At the r2SCAN+rVV10 level, the band of the bend of CH bonded to two C and Pt (the 4th highest in wavenumber of 5 such; 3 modes per cell) at the reacting site after the step Pt(MeCp)Me3 → C9H15Pt* + H* (Pt(MeCp)Me3 dissociates at a C-H bond of the ring's methyl) on Ru(0001) surface with a (2×2) overlayer of O in hcp hollows at 0.25 ML coverage (1.0 nm² cell) (remark: not checked against measurements; the product may have lower forms) shows an infrared intensity (per cell, field normal to the surface) of 4.9 km/mol. According to HSE06 ΔSCF, a Hf atom (bonded to 6 O at 1.91 to 2.20 Å; 6.0 Å from the defect's centre; 1.7 Å into the monoclinic HfO2 from the interface) at interstitial H (charge -1; 4.2 Å into the monoclinic HfO2 from the interface) in a stack of amorphous SiO<sub>2</sub> with a monoclinic HfO<sub>2</sub>(001) overlayer (remark: atoms' shifts narrowly missed their lab check; one small model of the interface; the frozen core made Hf's shifts 21% too large in test molecules) has a core-level Hf 4f binding-energy shift (relative to the same atom without the defect) of -0.15 eV. At the HSE06 on r2SCAN geometries level, InSb (F-43m) with As on 3.12% of the Sb sites (4.5×10²⁰ cm⁻³) (periodic array of neutral dopants, at the undoped r2SCAN+rVV10 lattice, no spin-orbit coupling) (remark: not checked against measurements) shows a number of free carriers per dopant in the host's bands of 0.00, a computed band gap of the undoped host of 0.317 eV and a computed gap between the doped cell's filled and empty bands (at the sampled k-points) of 0.248 eV. At the r2SCAN+rVV10 level, the reaction O-Fe(C5H5)* + NH3 → O-Fe(NH2)* + CpH (co-reactant's ligand exchange; following O-H* + FeCp2 → O-Fe(C5H5)* + CpH; the grafted Fe is bonded to one O and one OH of the surface) on α-cristobalite SiO<sub>2</sub>(101) with 4.9 Q3 silanols (single Si-OH) per nm² (1.63 nm² cell) shows a Bader charge of the reacting Fe atom at the transition state of 1.37 e, a Bader charge of the reacting N atom at the transition state of -1.24 e and a Bader charge of the reacting H atom at the transition state of 0.29 e. At the DFT-r2SCAN level, an O atom (bonded to 3 Ga; 3.28 Å from the defect) at an O vacancy (charge +2; the missing O was bonded to 3 Ga; nearest metals Ga at 2.0 Å, Ga at 2.2 Å, Ga at 2.2 Å, Ga at 3.1 Å and Ga at 3.6 Å) in amorphous Ga-Zn oxide (Ga:Zn = 5:1) (remark: not checked against measurements; a learned potential made the glass; without the cell's charged background, about 0.2 eV higher per unit of positive charge; with the core hole its sign may differ) shows an initial-state O 1s binding-energy shift (relative to its element's mean in the defect-free film) of -0.51 eV and an initial-state O 1s binding-energy shift (relative to the same atom without the defect) of -0.14 eV. At the r2SCAN ΔSCF on r2SCAN+rVV10 geometries level, a C atom (bonded to H and 2 C, and to 2 Co of the surface) of intact adsorbed benzotriazole on bare Co(0001) (coverage 1.19 per nm²) (remark: not checked against measurements) shows a core-level C 1s binding-energy shift (relative to C bonded to H and 2 C in gaseous benzotriazole, 1.38 and 1.40 Å from its heavy neighbours, after adding the adsorbate-free surface's work function) of -0.70 eV, an initial-state part of the C 1s shift (relative to C bonded to H and 2 C in gaseous benzotriazole, 1.38 and 1.40 Å from its heavy neighbours, after adding the adsorbate-free surface's work function) of 2.13 eV and a final-state (screening) part of the C 1s shift (relative to C bonded to H and 2 C in gaseous benzotriazole, 1.38 and 1.40 Å from its heavy neighbours, after adding the adsorbate-free surface's work function) of -2.83 eV. According to r2SCAN+rVV10, an O vacancy near the interface of a-SiO<sub>2</sub> on ML MoS<sub>2</sub> (4.5 Å into the amorphous SiO2 from interface 1, total charge +1, reaction: Si-H-Si → Si-Si + H on a nearby anion) (remark: one path at one site in one model; the products have a lower arrangement; not checked against measurements) has a reverse barrier of 1.50 eV and a reaction energy (final less initial state) of 0.57 eV. At the RPBE level, an ordered alloy with Cd on 1 of 8 In sites in indium phosphide (F-43m) (neutral In7CdP8 cell of symmetry F-43m, in shear on (111) along [11-2], other stresses relaxed) (remark: not checked against measurements; another distortion may set in much earlier; earlier instabilities weren't tested) shows an ideal shear strength (first peak of the true stress) of 4.10 GPa, an engineering shear strain at the peak stress of 42 % and a change in the ideal shear strength from the pure host's of -7.1 %. At the r2SCAN+rVV10 level, the reaction Zr-O + H2S → Zr-SH + H-O of one molecule with one Zr-O bond in glassy ZrO<sub>2</sub> (at one 2.01 Å bond picked for a low transition state, with the attacked Zr bonded to 6 O, and the leaving O to 3 Zr at angles of 99° and 151° to the bond) (remark: a learned potential made the glass; the highest of 2 saddles; the attacked bond doesn't fully break; a higher saddle may lie on the way) shows a computed gap of the cell at Γ (at the transition state) of 3.60 eV. According to DFT-r2SCAN, a Zn atom (with a share of the trapped electrons; neighbours O at 2.02, 2.02 and 2.08 Å; nearest metal Ga at 2.46 Å; 1.74 Å from the defect) at an O vacancy (charge 0; the missing O was bonded to 1 Ga and 3 Zn; nearest metals Ga at 1.4 Å, Zn at 1.7 Å, Zn at 1.8 Å, Zn at 2.5 Å and Zn at 3.5 Å) in amorphous In-Ga-Zn oxide (In:Ga:Zn = 1:3:6) (remark: such values missed their lab check; a learned potential made the glass) has a quadrupole coupling C_Q of ⁶⁷Zn of 23.7 MHz and a field-gradient asymmetry η of 0.42. At the LAK + Landauer transport level, Sn substituting for Ti at the (131) twin boundary in C54 TiSi<sub>2</sub> (1.37 solute atoms per nm², with a the shortest axis and c the longest) (remark: the same calculation in r2SCAN missed its lab check on pure metals' clean boundaries; may not be converged) shows a specific resistance added to the clean boundary's of 0.050 fΩ m², a specific resistance of 1.96 fΩ m², a mean electron reflection probability of 55.2 % and a Landauer conductance per area of 0.2816 ×10¹⁵ S/m². At the DFT-HSE06 level, Si substituting for Se (Si<sub>Se</sub>) in ordered Mg<sub>0.5</sub>Zn<sub>0.5</sub>Se (P-4m2) (an ordered alloy) (remark: this charge state isn't settled) shows a distance from the Si atom to its nearest neighbour, Zn (charge -2) of 2.30 Å and a displacement of the Si atom from the lattice site (charge -2) of 0.09 Å. According to detailed balance with unit sticking on rev-vdW-DF2, CH<sub>3</sub>NCH<sub>2</sub> on Al-terminated NiAl(100) (remark: this method missed its lab check on binding energies) has a log10 of the desorption rate constant in s⁻¹ (200 °C) of -10.0, a log10 of the desorption rate constant in s⁻¹ (300 °C) of -5.2 and a log10 of the desorption rate constant in s⁻¹ (400 °C) of -1.8. At the r2SCAN+rVV10 level, an isolated Au adatom on a freestanding 2H-phase WSe<sub>2</sub> monolayer biaxially stretched by 4% (remark: such values missed their lab check) shows a transition level above valence band (+1/0) of 0.07 eV, a transition level below conduction band (+1/0) of 1.05 eV, a transition level relative to the vacuum level (+1/0) of -5.34 eV, a transition level above valence band (0/-1) of 1.35 eV, a transition level below conduction band (0/-1) of -0.23 eV and a transition level relative to the vacuum level (0/-1) of -4.06 eV. At the HSE06 on r2SCAN+rVV10 geometries level, 2H-MoSe2 (P63/mmc) with Re on 4.17% of the Mo sites (6.7×10²⁰ cm⁻³) (bulk layered crystal, periodic array of neutral dopants, at the undoped r2SCAN+rVV10 lattice, no spin-orbit coupling) (remark: not checked against measurements) shows a band velocity relative to the undoped band's (corrected for the array's band folding, at the Fermi surface) of 1, a spectral weight kept by the unfolded band (at the Fermi surface) of 85 %, a share of the band on Re (at the Fermi surface) of 4.8 % and a share of the band on the replaced atom before doping (at the Fermi surface) of 3.1 %. At the RPBE on r2SCAN+rVV10 geometries level, a shorted capacitor of wurtzite Ga0.67Sc0.33N (0001) between Rh(111) electrodes (8 cation planes thick, ordered alloy with zigzag chains of the rarer cation, fcc Rh strained to fit the film, abrupt single-domain model) (remark: the same calculation in HSE06 missed its lab check) shows an electron barrier (interface that the polarization points away from) of 1.70 eV, an electron barrier (interface that the polarization points toward) of 1.98 eV, a hole barrier (interface that the polarization points away from) of 1.49 eV and a hole barrier (interface that the polarization points toward) of 1.21 eV.